Computed values

[r²SCAN] non-crystalline InGaZnO4 formed by cooling at 3 kelvin per picosecond, Ga atom (bonded to 4 O; 3.85 Å from the defect) at an O vacancy holding one H (charge -1; as H on metal; the missing O was bonded to 2 In and 1 Ga; nearest metals Ga at 1.5 Å, In at 1.8 Å, In at 2.3 Å, Zn at 3.1 Å and Zn at 3.2 Å) (remark: not checked against measurements; a learned potential made the glass; it may ionize in a larger cell; metals trap two of the electrons, and in HSE06 such forms are almost never as stable as charge +1; without the cell's charged background, about 0.2 eV higher per unit of positive charge; with the core hole its sign may differ): initial-state Ga 1s core-level shift (CLS) from the mean Ga binding energy in the defect-free film = -0.01 eV, initial-state chemical shift of the Ga 1s XPS binding energy from the same atom's defect-free value = -0.23 eV